Simulation summary

crystal & symmetry & case & theory & mean distance to the nearest neighbour [Å] & distance between the film's outermost nuclei [Å] & shortest distance between two atoms [Å] \\
\hline
ScInN2 & P3m1 & (11-20) surface, 3.5 Å film & PBEsol & 2.017 & 2.085 & 1.992 \\
VGaC2(11-20) surface & #186 & film thickness 5.0 Å & PBEsol & 1.883 & 3.464 & 1.807 \\
NiSrO2(001) surface & #63 & film thickness 5.6 Å & PBEsol & 2.006 & 3.799 & 1.800 \\
Pb3SSeTe(100) surface & #107 & film thickness 4.4 Å & PBEsol & 2.853 & 2.947 & 2.737 \\
hcp Li & P63/mmc & (0001) surface, 10.0 Å film & PBEsol & 2.983 & 7.260 & 2.983 \\
Pb3S2Se(11-20) surface & #164 & film thickness 6.3 Å & PBEsol & 2.877 & 4.213 & 2.851 \\
TaTiHfN3(11-20) surface & #156 & film thickness 9.2 Å & LDA & 2.065 & 7.663 & 1.945 \\
NiPtMnFe3(110) surface & #99 & film thickness 5.4 Å & PBEsol & 2.476 & 3.928 & 2.375 \\